Simulation summary

C₆H₄BCl₃N₂Se (C2/m, monoclinic), at 4.5 GPa
functional: r2SCAN+D3(BJ)
min. optical phonon freq. at Γ (imag. as negative): 72.22 cm^-1

Mg₂ZrRu₄Ge (P4/mmm, tetragonal)
functional: HSE
min. optical phonon freq. at Γ (imag. as negative): 106.2 cm^-1

MgZn₃Se₂Te₂ (Pmm2, orthorhombic)
functional: PET-OMat-S+D3(BJ) (machine-learned potential)
min. optical phonon freq. at Γ (imag. as negative): 40.51 cm^-1

Sr₂Ag₂PSb (P6̄m2, hexagonal)
functional: HSE12
min. optical phonon freq. at Γ (imag. as negative): 46.36 cm^-1

TiW₂Cu (P4mm, tetragonal)
functional: EAM (force field)
remark: doubtful: it relaxed to a cell whose proportions differ from the given one's by over 8%
min. optical phonon freq. at Γ (imag. as negative): 130.1 cm^-1

Ga2Y3N5 (C2/m)
functional: SevenNet-l3i5 (machine-learned potential)
min. optical phonon freq. at Γ (imag. as negative): -215.8 cm^-1

HgBe₂Zn₂STe₄ (P1, triclinic)
functional: SevenNet-0 (machine-learned potential)
min. optical phonon freq. at Γ (imag. as negative): 29.99 cm^-1

Ca₂CoPt₃ (R3̄m, rhombohedral)
functional: MACE-MPA-0 (machine-learned potential)
remark: not the ground state
min. optical phonon freq. at Γ (imag. as negative): 76.15 cm^-1